DFT results

Task: estimate the r2SCAN+rVV10 result for the band of the antisymmetric Si-C stretch of CH3 bonded to Si (mixed with the rock of CH3 bonded to Si; skeletal bend at Si bonded to two C, N and O; one mode per cell) at the reacting site after the step O-H* + SiMe3(NC4H8) → O-SiMe2(NC4H8)* + CH4 on amorphous SiO2 surface with 4.1 OH groups per nm² (in-plane cell area of 1.5 nm²) (remark: one small patch, and a learned potential made the glass; the product may have lower forms).
Answer: mean length of the stretching bonds 1.851 Å, Cartesian force constant between the bond's two atoms (along the bond) 15.8 eV/Å² and share of the named motion in the band 48 %

Task: estimate the rev-vdW-DF2 result for the band of the Ga-O stretch of OH bonded to Ga (the lower in wavenumber of 2 such; one mode per cell) at the reacting site before the step O-H* + O-AlMe2* → (O)2AlMe* + CH4 (earlier: AlMe3 monomer binds at O-H and loses Me as CH4) on amorphous InGaZnO4 surface with 6.9 OH groups per nm² (in-plane cell area of 1.2 nm²) (remark: one small patch, and a learned potential made the glass).
Answer: mean length of the stretching bonds 1.841 Å

Q: What does rev-vdW-DF2 give for the band of the N-H stretch of hydrogen-bonded NH bonded to two B and Si (one mode per cell) at the reacting site after the step N-H* + B2H6 → N-B2H5* + H2 on β-Si3N4(0001) with NH2 and NH coverages of 6.0 and 6.0 nm⁻² (in-plane cell area of 1.5 nm²) (remark: the product may have lower forms)?
A: The mean length of the stretching bonds is 1.044 Å.

Task: estimate the r2SCAN+rVV10 result for the band of the Ge-Si stretch of SiH2 bonded to C and Ge (one mode per cell) at the reacting site after the step SiH3CH3(g) → SiH2CH3* + H* (at the two atoms of one dimer (bare Ge and bare Ge)) on clean Ge(001)-2×1 (2.6 nm² cell) (remark: the product may have lower forms).
Answer: mean length of the stretching bonds 2.378 Å and Cartesian force constant between the bond's two atoms (along the bond) 8.5 eV/Å²